## PuPd2GeSi (space group I4mm)
r2SCAN results
g(E<sub>F</sub>): 0.85 per eV per atom

## monoclinic AgRbTe<sub>3</sub>V (space group P2<sub>1</sub>/m)
r²SCAN+rVV10 results
g(E<sub>F</sub>): 0.30 per eV per atom

## orthorhombic AlC<sub>2</sub>V<sub>5</sub> (space group Immm)
r2SCAN results
g(E<sub>F</sub>): 0.47 per eV per atom

## Cu3SnO4 (space group I-42m)
r²SCAN+U results
g(E<sub>F</sub>): 0.19 per eV per atom

## monoclinic Nb<sub>3</sub>Te<sub>4</sub> (space group C2/m)
r2SCAN results
g(E<sub>F</sub>): 0.16 per eV per atom

## CaRhSbO6 (space group P-31c)
r2SCAN results
g(E<sub>F</sub>): 0.21 per eV per atom

## Nb2Ge (space group Pnma)
r2SCAN results
g(E<sub>F</sub>): 0.37 per eV per atom

## hexagonal Au<sub>3</sub>Mg<sub>5</sub>Sn (space group P6<sub>3</sub>/mcm)
r2SCAN results
g(E<sub>F</sub>): 0.27 per eV per atom